Calculated properties

Within DFT (r2SCAN), rhombohedral Ca4MgNb3N8 (R-3m, rhombohedral) is found to have a DOS at the Fermi level of 0.15 per eV per atom.
Within DFT (r2SCAN), orthorhombic Eu(OH)At (Pnma, orthorhombic) is found to have a net magnetic moment μ of 1.75 μB/atom.
hexagonal Ti4GaC2P (P-6m2, hexagonal) was studied in DFT (r2SCAN), where its perceptual lightness L* equals 75, its CIELAB a* equals 0.00, its yellowness (b*) equals 1 and its C*ab equals 1.
orthorhombic Sc6IrAu5 (Cmmm, orthorhombic) was studied in DFT (r2SCAN), where its bandwidth of hyperbolic dispersion equals 0.00 eV and its avg. Im ε_inter for λ from 800 to 2500 nm equals 18.
trigonal Nb3SBr3Cl4 (P3m1, trigonal) was studied in r²SCAN+rVV10 shifted to the HSE06 gap, where its no(589 nm) equals 2.40 and its refractive index for 589 nm light polarised parallel to the c-axis equals 3.31.
La2Rh3PdIn2 (P3m1) was studied in DFT (r2SCAN), where its Drude plasma frequency equals 3.56 eV, its Fermi velocity vF (rms) equals 4.35 ×10⁵ m/s, its figure of merit ρ0λ equals 18.0 ×10⁻¹⁶ Ω m², its minimum unscreened plasma frequency equals 2.49 eV, its maximum plasma frequency equals 3.99 eV and its ρλ product along the best axis equals 14.7 ×10⁻¹⁶ Ω m².
Within r²SCAN+U, monoclinic CrTaMoO6 (C2/c, monoclinic) is found to have a calculated bandgap of 0.90 eV.
Rb4CePm3S8 (R-3m) was studied in r²SCAN+rVV10, where its avg. Bader vol. (Rb) equals 27.8 Å³, its avg. Bader vol. (Ce) equals 20.5 Å³, its avg. Bader vol. (Pm) equals 18.7 Å³ and its avg. Bader vol. (S) equals 34.2 Å³.
trigonal KNaFe2Br8 (P-3, trigonal) was studied in r²SCAN+U+rVV10 shifted to the HSE06 gap, where its no(589 nm) equals 1.99 and its refractive index for 589 nm light polarised parallel to the c-axis equals 1.98.
tetragonal La3Cu2In (P4/mmm, tetragonal) was studied in DFT (r2SCAN), where its avg. Im ε_inter for λ from 800 to 2500 nm equals 32.
hexagonal TbZn3As3 (P6_3/mmc, hexagonal) was studied in r²SCAN shifted to the HSE06 gap, where its no(589 nm) equals 4.39 and its refractive index for 589 nm light polarised parallel to the c-axis equals 5.01.
rhombohedral Na4InRh3O8 (R-3m, rhombohedral) was studied in DFT (r2SCAN), where its hole eff. mass (ab plane) equals 2.7 m_0 and its hole eff. mass (c direction) equals 6.8 m_0.
rhombohedral Rb3TlCe3S8 (R-3m, rhombohedral) was studied in r²SCAN+rVV10, where its saturation magnetization equals 0.048 T and its spin polarization at the Fermi level equals 95 %.
tetragonal RbAg2Br4 (P4_2/mmc, tetragonal) was studied in r²SCAN+rVV10, where its reflectance at 450 nm equals 5 %, its reflectance at 550 nm equals 5 %, its reflectance at 633 nm equals 29 % and its reflectance at 650 nm equals 27 %.
Within DFT (r2SCAN), tetragonal PtCuAu6 (P4/mmm, tetragonal) is found to have an interband imaginary permittivity ε″ at 0.5 eV of 100, an interband imaginary permittivity ε″ at 0.75 eV of 34, an interband imaginary permittivity ε″ at 1 eV of 15, an interband imaginary permittivity ε″ at 1.25 eV of 13, an interband imaginary permittivity ε″ at 1.5 eV of 13 and an interband imaginary permittivity ε″ at 2 eV of 11.
tetragonal SrCoP (P4/nmm, tetragonal) was studied in r²SCAN+rVV10, where its Co 3d electron count per atom (filled states) equals 8.0, its normalized first moment of the occupied Co 3d projected density of states about EF equals -2.26 eV, its P 3p electron count per atom (filled states) equals 4.1 and its normalized first moment of the occupied P 3p projected density of states about EF equals -4.35 eV.
orthorhombic Ba3Au4In4 (Immm, orthorhombic) was studied in DFT (r2SCAN), where its interband imaginary permittivity ε″ at 3 eV equals 5.9 and its interband imaginary permittivity ε″ at 5 eV equals 5.7.
Within DFT (r2SCAN), orthorhombic MnZn5 (Amm2, orthorhombic) is found to have an average net Bader charge per Mn atom of 0.38 e and an average net Bader charge per Zn atom of -0.08 e.
monoclinic Na3Sc2AlSe6 (C2/m, monoclinic) was studied in DFT (r2SCAN), where its avg. Bader vol. (Na) equals 9.5 Å³, its avg. Bader vol. (Sc) equals 10.8 Å³, its avg. Bader vol. (Al) equals 5.9 Å³ and its avg. Bader vol. (Se) equals 35.5 Å³.
Within r²SCAN+rVV10, tetragonal Fr2SeCl4 (I4/mmm, tetragonal) is found to have an electron density-of-states effective mass of 4.8 m_0, an effective DOS Nc (T = 300 K) of 2.6e+20 per cm³, a CB1–CB2 separation of 0.47 eV, a hole effective mass mp* of 40 m_0, a density of states effective mass of holes of 23 m_0 and a valence band effective density of states Nv at 300 K of 2.7e+21 per cm³.
MgNb2Ru3 (P4/mmm) was studied in DFT (r2SCAN), where its absorption cross section per unit volume of a small sphere in water from 400 to 700 nm equals 7.6 μm²/μm³ and its absorption cross section per unit volume of a small sphere in water from 700 to 1350 nm equals 2.9 μm²/μm³.
Within DFT (r2SCAN), trigonal Ti8Au2C3N3 (P-3m1, trigonal) is found to have a D(EF) with spin-orbit interaction of 0.22 per eV per atom.
tetragonal BaAgZnSn2 (I-4m2, tetragonal) was studied in DFT (r2SCAN), where its interband imaginary permittivity ε″ at 0.5 eV equals 28, its interband imaginary permittivity ε″ at 0.75 eV equals 15, its interband imaginary permittivity ε″ at 1 eV equals 12, its interband imaginary permittivity ε″ at 1.25 eV equals 17, its interband imaginary permittivity ε″ at 1.5 eV equals 17 and its interband imaginary permittivity ε″ at 2 eV equals 17.
Within DFT (r2SCAN), triclinic AgPd(BF4)F2 (P1, triclinic) is found to have an E_f of -2.04 eV atom⁻¹.